Simulation summary

LAK with a full core hole on r²SCAN geometries gives an O atom (neighbours Ga at 1.82 Å (which has 4 O), In at 2.10 Å (4 O), In at 2.23 Å (5 O); 3.16 Å from the defect) at an O vacancy (charge +2; the missing O was bonded to 1 In and 2 Zn; nearest metals In at 2.3 Å, Zn at 2.5 Å, Zn at 2.8 Å, Ga at 3.2 Å and Ga at 3.4 Å) in amorphous InGaZnO4 with a low mass density of 4.75 g cm⁻³ (remark: such values missed their lab check; a learned potential made the glass) a chemical shift of the O K absorption edge onset vs. the same atom with the defect absent of -0.99 eV and a centre-of-gravity shift of the O K-edge absorption spectrum with respect to the same atom in the defect-free cell of -0.08 eV.